Relaxed structures from a DFT study of the gas-phase ligand exchange RuCl4 + AlH(CH3)2 → RuHCl3 + Al(CH3)2Cl

They can include metastable forms and fragments. Learned potentials proposed many of the starting structures.

The products' complex (1 Al, 2 C, 4 Cl, 7 H and 1 Ru atoms, singlet), relaxed in ωB97X-D3(BJ):
15
pbc="F F F"
Ru -2.283 -0.223 1.154
Cl -0.529 1.416 1.194
Cl -3.684 1.346 1.75
Cl -0.49 -1.737 0.674
Cl -3.65 -1.93 1.188
Al 0.77 0.024 -0.073
C 2.533 -0.087 0.726
H 3.102 0.846 0.572
H 3.125 -0.905 0.28
H 2.481 -0.269 1.812
C 0.341 0.323 -1.942
H 0.751 1.285 -2.295
H -0.745 0.34 -2.129
H 0.772 -0.467 -2.58
H -2.495 0.038 -0.331
